Calculated properties

amorphous W72N18O10, melt-quenched by DFT (PBEsol) (remark: a learned potential made the glass) -> typical O–O NN distance 2.50 Å, typical nearest-neighbor distance dNN from O sites to N atoms 2.65 Å, typical nearest-neighbor distance dNN from O sites to W atoms 2.00 Å, typical N–N NN distance 2.86 Å, typical nearest-neighbor distance dNN from N sites to W atoms 2.00 Å, typical W–W NN distance 2.62 Å